Within HSE06 hybrid DFT, an O vacancy with added H near the interface of amorphous Al2O3 on bixbyite In2O3(001) (2.4 Å into the bixbyite In2O3 from interface 1) (remark: one site in one model; shallow levels aren't counted; the passivant doesn't stay bonded at the defect; its depth differs with its charge) is found to have a thermodynamically stable charge state q at EF = Ev of bixbyite In2O3 of 3 e and a thermodynamically stable charge state q at EF = Ec of bixbyite In2O3 of 1 e.